DFT results

Formula	Space group	Theory	Remark	Mixing enthalpy with respect to Pm-3m Fe3Pt and Pm-3m Cu3Pt [meV per atom]
tetragonal FeCu2Pt	P4/mmm	rev-vdW-DF2	doubtful: it includes the strain energy of another functional's geometry	85.17